At the PBEsol on HSE06 geometries level, vanadium incorporated on the Al sublattice in aluminum nitride (charge 0, spin 1, about C3v symmetry, nucleus: Al with 4 N at 1.88 to 1.90 Å, 3.13 Å from the atom with the most spin, mean of 6 alike) shows an e²qQ/h of ²⁷Al of 1.64 MHz and a spin-up minus spin-down electron count in the atom's Voronoi cell of 0.007 electrons.